Computed values

Cs2S4SrZn2 (space group No. 12) | PBEsol (remark: without LO-TO splitting) | top optical phonon: 315 cm-1
Al2GaN3 (space group No. 119), ε_[001] = -3%, uniaxial | PET-OMat-S+D3(BJ) (machine-learned potential) | volume: 10.7 Å³/atom